| Formula | Space group | System | Functional | Calculated minimum direct energy gap [eV] |
|---|---|---|---|---|
| CdPbS2 | P3m1 | on the lattice of CdHgS2 | DFT-PBEsol | 1.580 |
| GeIn₂O₇Si | Cm, #8 | - | DFT-PBE | 2.652 |